DFT results

1. trigonal Sn2NbSSe5 (No. 156), pressure: 1.5 GPa: r²SCAN+D3(BJ) cell volume per atom 23.2 A^3/atom